| crystal | space group | system | method | remark | formation energy [eV] |
|---|---|---|---|---|---|
| CaNi3Si2 | P6/mmm | neutral Ni-on-Si antisite, 36-atom cell, from the pure elements | DFT (r2SCAN) | - | 1.23 |
| YScSe2 | P-3m1, #164 | Vac_Se⁰ center, relative to the pure elements, supercell of 36 atoms | TM | doubtful: it includes the strain energy of another functional's geometry | 4.67 |
| ScInGa2N4 | R-3m, #166 | Vac_Sc⁰ center, relative to the pure elements, supercell of 32 atoms | PET-OMat-S+D3(BJ) (machine-learned potential) | - | 8.42 |
| NaRuBi2O6 | R3, #146 | Ru_Bi⁰ center (site 1 of 2), relative to the pure elements, supercell of 30 atoms | DFT (r2SCAN) | - | 1.33 |
| Sr4Sn2Bi5 | P-1, #2 | Vac_Sn⁰ center, relative to the pure elements, supercell of 33 atoms | DFT (PBEsol) | - | 0.60 |
| La4Cu3Bi8 | P-4m2, #115 | Vac_Cu⁰ center (site 2 of 3), relative to the pure elements, supercell of 30 atoms | DFT (LDA) | doubtful: it includes the strain energy of another functional's geometry | -0.08 |
| ScVAu4 | P4/mmm | neutral Au-on-Sc antisite, 24-atom cell, from the pure elements | DFT (PBEsol) | - | 2.98 |
| In2Al2PAs3 | P3m1 | neutral As-on-In antisite (site 2 of 2), 32-atom cell, from the pure elements | revTPSS | doubtful: it includes the strain energy of another functional's geometry | 1.40 |
| TaNbWCo9 | Amm2, #38 | W_Co⁰ center (next to 8 Co, 2 Nb, 1 Ta and 1 W), relative to the pure elements, supercell of 24 atoms | DFT (PBEsol) | - | 1.46 |
| Sb2AsS2 | - | neutral As vacancy in a sheet, 30-atom cell, from the pure elements | r²SCAN+SOC | doubtful: it includes the strain energy of another functional's geometry | 1.53 |
| ScAlCl6 | R3, #146 | Al_Sc⁰ center, relative to the pure elements, supercell of 32 atoms | rev-vdW-DF2 | - | 2.35 |
| In6Al2P7Sb | R3m, #160 | Vac_In⁰ center (site 6 of 6), relative to the pure elements, supercell of 48 atoms | SCAN+rVV10 | doubtful: it includes the strain energy of another functional's geometry | 4.11 |
| Ta2Nb2Mn | I4/mmm, #139 | Vac_Ta⁰ center, relative to the pure elements, supercell of 25 atoms | PET-OMat-S (machine-learned potential) | - | 3.65 |
| Y5HfN6 | C2/m, #12 | Vac_Y⁰ center (site 1 of 3), relative to the pure elements, supercell of 36 atoms | MACE-MPA-0 (machine-learned potential) | - | 4.60 |
| NaZnP | P63/mmc | neutral Zn-on-Na antisite, 24-atom cell, from the pure elements | r²SCAN+rVV10+SOC | doubtful: it includes the strain energy of another functional's geometry | 2.60 |
| Mn4FeGe3 | P-31m, #162 | Vac_Fe⁰ center, relative to the pure elements, supercell of 32 atoms | DFT (r2SCAN) | - | 0.60 |
| Y2Ni2O7 | Fd-3m, #227 | Vac_O⁰ center (next to 4 Y), relative to the pure elements, supercell of 44 atoms | optPBE-vdW | doubtful: it includes the strain energy of another functional's geometry | 4.89 |
| B2AsP | P-4m2, #115 | Vac_B⁰ center, relative to the pure elements, supercell of 32 atoms | DFT (LDA) | doubtful: it includes the strain energy of another functional's geometry | 3.05 |
| Sc3SiC | Pm-3m, #221 | C_Si⁰ center, relative to the pure elements, supercell of 35 atoms | hybrid DFT (HSE06) | doubtful: it includes the strain energy of another functional's geometry | 4.22 |
| Hf5ZrRu6 | Cmmm | neutral Ru-on-Hf antisite (site 2 of 3), 36-atom cell, from the pure elements | DFT (r2SCAN) | - | 3.31 |
| BaSrCoWO6 | F-43m | neutral O interstitial, 40-atom cell, from the pure elements | DFT (LDA) | not the ground state; doubtful: it includes the strain energy of another functional's geometry | 0.90 |
| Hf2Zr2TiN5 | I4mm, #107 | Zr_Hf⁰ center (site 1 of 2), relative to the pure elements, supercell of 50 atoms | hybrid DFT (HSE06) | doubtful: it includes the strain energy of another functional's geometry | -0.21 |
| RbTi5Se8 | C2/m, #12 | Ti_i⁰ center, relative to the pure elements, supercell of 28 atoms | r²SCAN+SOC | doubtful: it includes the strain energy of another functional's geometry | -0.06 |
| CaLaSe2 | I41/amd | neutral La-on-Ca antisite, 32-atom cell, from the pure elements | hybrid DFT (HSE06) | doubtful: it includes the strain energy of another functional's geometry | -0.23 |